crystal; symmetry; functional; formation energy from the elements [eV per atom]
CaMg₆In₂; P4/mmm; r2SCAN meta-GGA; -0.16